DFT results

Crystal & Case & Functional & Remark & log10(r$_{net}$ / s⁻¹) per site at 150 °C, competing reactions neglected & log10(r$_{net}$ / s⁻¹) per site at 250 °C, competing reactions neglected & log10(r$_{net}$ / s⁻¹) per site at 350 °C, competing reactions neglected \\
\hline
amorphous SiO$_2$ with 4.1 OH/nm² & reaction O-H* + RuO4 → O-RuO3(OH)* at a full inhibitor layer of trimethoxy(propyl)silane (bound by Si(nPr)(OMe)3 + H* → SiC5H13O2* + CH4O; 2.8 per nm²), 1.45 nm² supercell, gas pressure 10 Pa & transition-state theory on rev-vdW-DF2//r²SCAN+rVV10 & not checked against measurements; an unconfirmed saddle; one patch of a glass that a learned potential made; the product can fall back, so it assumes a further step that takes 1 s; the slab has a lower form; with estimated vibrations & -30.8 & -27.2 & -24.8 \\
amorphous HfO$_2$ with 6.7 OH/nm² & reaction [C4H4N]* + HfCl4 → Cl* + [C4H4N]HfCl3 at a full inhibitor layer of pyrrole (bound by pyrrole + OH* → C4H4N* + H2O; 3.3 per nm²), less one molecule per cell,, 1.19 nm² supercell, gas pressure 10 Pa & transition-state theory on r²SCAN+rVV10 & not checked against measurements; from a constrained structure, not a true saddle; in the adsorbed product the ligand only bridges to the surface; one patch of a glass that a learned potential made; the products lie above the transition state; the separated products may be too high; with estimated vibrations & -6.2 & -1.4 & 1.6 \\